formula, symmetry, case, functional, remark, surface formation energy [J/m2]
Sr2FeReO6, I4/m, "(100) surface, 8.3 Å film", PET-OMat-S (machine-learned potential), -, 0.90
Ru2CoAl2, I4/mmm, "(101) surface, 9.0 Å film", PET-OMat-S (machine-learned potential), -, 2.38
TlCs2Sb, Imm2, "(1 0 0)-oriented surface, 13.8 Å thin film", DFT-r2SCAN, -, 0.26
Fe4NbTi, P-3m1, "(10-10)-oriented surface, 8.1 Å thin film", DFT-PBEsol, -, 3.08
VMnYSi2, I-4m2, "(1 0 0)-oriented surface, 5.7 Å thin film", DFT-PBEsol, doubtful, 2.26
AuBa2P, Fm-3m, "(1 1 0)-oriented surface, 11.0 Å thin film", r2SCAN+D3(BJ)-ATM+SOC, -, 0.65
Ag5Al6, C2/m, "(001) surface, 13.3 Å film", EAM (force field), -, 1.14
PtNi2Si4, R-3m, "(11-20) surface, 9.2 Å film", DFT-PBEsol, -, 1.72
Pd3Ca2Sb2, C2/m, "(1 0 0)-oriented surface, 14.9 Å thin film", MS-PBEl, doubtful: it includes the strain energy of another functional's geometry, 0.70
InRh5Ta4, P4/mmm, "(1 1 0)-oriented surface, 8.1 Å thin film", DFT-r2SCAN, -, 2.43
La3Pd2Ag, R-3c, "(11-20) surface, 7.7 Å film", SevenNet-0 (machine-learned potential), "doubtful: the cells may differ in a second way, such as a distortion that only some of them made, so their differences needn't come from the stated change", 0.56
AuYSi, P63mc, "(11-20)-oriented surface, 10.6 Å thin film", DFT (LDA), doubtful: it includes the strain energy of another functional's geometry, 1.67